## Ti$_2$HfS$_6$ in R-3, rhombohedral
rVV10 results
heat of formation: -1.52 eV atom⁻¹